Computed values

GGA-PBE gives BaSc2O4 (space group Cmcm) a formation energy of -3.2 eV per atom.

r2SCAN+U gives Ni2ScMoO6 (space group P1) a formation energy of -2.1 eV per atom.

r2SCAN+rVV10 predicts that AgAuBr$_2$ (space group C2/m) has a formation energy of -0.2 eV per atom.

r²SCAN predicts that GdPt$_2$Ge$_2$ (space group P2$_1$/c) has a formation energy of -0.9 eV per atom.

r²SCAN gives RbSc$_2$SbS$_5$ (space group Fmmm) a formation energy of -1.6 eV per atom.

r2SCAN+D4 predicts that (SeS$_7$)$_2$(I$_2$) (space group P$\bar{1}$) has a formation energy of 0.0 eV per atom.

r2SCAN+rVV10 predicts that Cu3Mn2O4F2 (space group C2/m) has a formation energy of -1.5 eV per atom.

r2SCAN0 gives CsLiSO$_4$ (space group P31c) a formation energy of -2.1 eV per atom.

r²SCAN predicts that MnVO$_3$ (space group Cmcm) has a formation energy of -2.3 eV per atom.

r2SCAN+rVV10 gives Y$_2$(OH)$_2$F$_4$·3H$_2$O (space group C2/m) a formation energy of -2.3 eV per atom.

In the lab, LiBO2 (P21/c) shows a formation enthalpy of -246.7 kcal/mol, or -2.674 eV/atom (298 K). r²SCAN predicts that LiBO$_2$ (space group R3) has a formation energy of -2.5 eV per atom.

r²SCAN gives CaTiN$_2$ (space group P2/c) a formation energy of -1.6 eV per atom.